Computed values

## W2IrCo [P4/mmm], point defect Ni_Co, 1 of 8 replaced
HSE06 results
substitution energy: -0.59 eV